Ca2AgGa6Sn [C222], Sr substituting for Ca, 1 in 6 | DFT (PBEsol) | density of states within about 0.4 eV of the Fermi level 0.257 states/eV per atom
Ag2Ga [P-62m] | r2SCAN-L | density of states within about 0.4 eV of the Fermi level 0.324 states/eV per atom
triclinic AlC4TiV2 [No. 2] | HSE06 hybrid DFT | density of states within about 0.4 eV of the Fermi level 0.238 states/eV per atom
TaW3Se5Te3 [P3m1] | rMS-RPBEl | density of states within about 0.4 eV of the Fermi level 0.270 states/eV per atom
cubic Cu4MgPt [No. 216] | HSE12 | density of states within about 0.4 eV of the Fermi level 0.247 states/eV per atom
rhombohedral Cu3GeMg2 [No. 166], point defect Si_Ge, substituted fraction x = 1/4 | TM | density of states within about 0.4 eV of the Fermi level 0.262 states/eV per atom
orthorhombic Si8Ta2TiZr [No. 38], neutral point defect Zr_Ta, 36-atom supercell | r2SCAN meta-GGA | density of states within about 0.4 eV of the Fermi level 0.370 states/eV per atom
Y4In2O [P21/m], P substituting for O, 1 in 4 | DFT (PBEsol) | density of states within about 0.4 eV of the Fermi level 0.741 states/eV per atom
rhombohedral Al7Co2GaIr4Rh2 [No. 166], widely separated impurity pair | HISS (remark: doubtful) | density of states within about 0.4 eV of the Fermi level 0.249 states/eV per atom
trigonal Ag2Zn7 [No. 162], neutral point defect H_i, 27-atom supercell | DFT (PBEsol) | density of states within about 0.4 eV of the Fermi level 0.278 states/eV per atom
tetragonal BiIn3Te4 [No. 139], neutral point defect In_Te (next to 2 Bi and 4 In), 32-atom supercell | SG4 | density of states within about 0.4 eV of the Fermi level 0.434 states/eV per atom
rhombohedral CGaHf2 [No. 160], neutral point defect v_Hf (site 2 of 2), 28-atom supercell | LAK | density of states within about 0.4 eV of the Fermi level 0.378 states/eV per atom